When the (001) surface of EuCo2As2 (I4/mmm) (ending in As over 2 Co and, on the other side, ending in Eu over As) is calculated with DFT-r2SCAN, the mean surface energy is 1.01 J/m² and the mean tensile surface stress averaged over directions is 0.9 N/m.

When Oᵢ in potassium metatitanate (Cmcm, no. 63) (growth conditions most conducive to defect formation) is calculated with r2SCAN with HSE06 band edges (remark: further charges may be stable), the formation energy with Fermi level in mid gap is 1.46 eV.

We ran DFT-HSE06 on Seᵢ in zinc selenide and found that its emission width at 300 K (electron capture at charge +1) is 0.31 eV.

When the (010) surface of Zn3V2O8 (Cmce) (ending in half a plane of ZnO2 over VO2, from the bulk band edges) is calculated with DFT-HSE06, the ionization potential is 8.57 eV.